First-principles data

Compound, Case, Method, Remark, Result
am-Ga2O3, "O atom (bonded to 3 Ga; 2.36 Å from the defect) at an O vacancy with one H 2.6 Å away (charge -1; as H on metal; the missing O was bonded to 4 Ga; the metals nearest to the vacant site are Ga at 1.5 Å, Ga at 1.8 Å, Ga at 2.3 Å, Ga at 2.3 Å and Ga at 3.3 Å)", LAK on r2SCAN geometries, such values missed their lab check; a learned potential made the glass; metals trap two of the electrons, nuclear quadrupole coupling constant C_Q of ¹⁷O 4.08 MHz
non-crystalline In–Ga–Zn oxide with [In]:[Ga]:[Zn] = 2:3:1, "O atom (bonded to 2 In, 1 Ga and 1 Zn at 1.97 to 2.41 Å), non-defective cell, melt-quench realization 4", LAK on r2SCAN geometries, such values missed their lab check; a learned potential made the glass, nuclear quadrupole coupling constant C_Q of ¹⁷O 5.19 MHz
amorphous indium gallium oxide with an atomic In:Ga ratio of 1:2, "O atom (bonded to 4 Ga; 3.65 Å from the defect) at interstitial H (charge -1; as a hydroxyl; nearest metals Ga at 2.5 Å, Ga at 2.6 Å, In at 2.9 Å, In at 3.1 Å and Ga at 3.3 Å)", LAK on r2SCAN geometries, "such values missed their lab check; a learned potential made the glass; it may ionize in a larger cell; metals trap two of the electrons, and in HSE06 such forms are almost never as stable as charge +1", nuclear quadrupole coupling constant C_Q of ¹⁷O 2.92 MHz
amorphous In-Zn oxide (In:Zn = 1:2), "O atom (bonded to 1 In and 3 Zn; 2.87 Å from the defect) at an O vacancy holding one H (charge +1; as H on metal; the missing O was bonded to 3 In and 2 Zn; nearest metals Zn at 1.9 Å, In at 2.1 Å, In at 2.5 Å, In at 2.7 Å and Zn at 2.7 Å)", LAK on r2SCAN geometries, such values missed their lab check; a learned potential made the glass, nuclear quadrupole coupling constant C_Q of ¹⁷O 1.90 MHz
amorphous indium gallium oxide with an atomic In:Ga ratio of 1:5, "O atom (bonded to 3 Ga; 3.26 Å from the defect) at an O vacancy with two H 4.2 and 7.2 Å away (charge +2; as one H on metal and a hydroxyl; the missing O was bonded to 3 Ga; the metals nearest to the vacant site are Ga at 1.9 Å, Ga at 2.2 Å, Ga at 2.3 Å, Ga at 3.0 Å and Ga at 3.0 Å)", DFT (r2SCAN), such values missed their lab check; a learned potential made the glass, nuclear quadrupole coupling constant C_Q of ¹⁷O 5.27 MHz; electric field gradient asymmetry parameter 0.50
amorphous Ga-Zn oxide (Ga:Zn = 2:1), "O atom (bonded to 2 Ga and 1 Zn; 2.47 Å from the defect) at an O vacancy with two H 3.4 and 5.8 Å away (charge +2; as one H on metal and a hydroxyl; the missing O was bonded to 2 Ga and 1 Zn; the metals nearest to the vacant site are Ga at 1.7 Å, Ga at 2.0 Å, Zn at 2.2 Å, Ga at 3.3 Å and Zn at 3.4 Å)", LAK on r2SCAN geometries, such values missed their lab check; a learned potential made the glass; includes a lasting rearrangement of the glass, nuclear quadrupole coupling constant C_Q of ¹⁷O 3.49 MHz
non-crystalline In–Ga–Zn oxide with [In]:[Ga]:[Zn] = 5:1:3, "O atom (bonded to 4 In; 3.77 Å from the defect) at an O vacancy with one H 2.4 Å away (charge -1; as H on metal; the missing O was bonded to 2 In, 1 Ga and 1 Zn; the metals nearest to the vacant site are In at 1.5 Å, In at 1.8 Å, Zn at 2.6 Å, Ga at 2.9 Å and Zn at 3.7 Å)", DFT (r2SCAN), "such values missed their lab check; a learned potential made the glass; it may ionize in a larger cell; metals trap two of the electrons, and in HSE06 such forms are almost never as stable as charge +1; the sign means little, as η is near 1", nuclear quadrupole coupling constant C_Q of ¹⁷O -2.31 MHz; electric field gradient asymmetry parameter 0.92
amorphous gallium zinc oxide with an atomic Ga:Zn ratio of 1:5, "O atom (bonded to 4 Zn; 3.18 Å from the defect) at interstitial H (charge +1; as a hydroxyl; nearest metals Zn at 2.3 Å, Zn at 2.5 Å, Zn at 2.5 Å, Zn at 2.6 Å and Zn at 2.7 Å)", HSE06 on r2SCAN geometries, such values missed their lab check; a learned potential made the glass, nuclear quadrupole coupling constant C_Q of ¹⁷O 2.31 MHz